Computed values

Formula & Symmetry & Theory & Result \\
\hline
Tl2CaF4 & Pbam, #55 & r²SCAN & volume 19.1 Å³/atom \\
FeCl2F & Immm, #71 & r2SCAN+rVV10 & magnetic moment 0.00 μB/atom \\
RbLuHf2O6 & P-3m1, #164 & r2SCAN+rVV10 & magnetic moment 0.00 μB/atom \\
SbF3 & Ama2 & r2SCAN+rVV10 & share of Sb s in the valence edge 34 % \\
Mn2Fe3F15 & C2/c & r2SCAN+U & largest atomic moment 4.08 μB; magnetisation 0.37 T; lead of parallel spins over the best other order -75 meV per magnetic atom \\
pyrochlore Hg2Ni2OF6 & - & r2SCAN+U+rVV10 & magnetic moment 0.00 μB/atom \\
ErPdSn & Pnma, #62 & GGA-PBE & volume 21.9 Å³/atom \\
PmH3 (promethium(III) hydride) & Fm-3m, #225 & r²SCAN & density 6.40 g/cm³; energy above competing phases 56 meV/atom; states at Fermi level 0.05 per eV per atom \\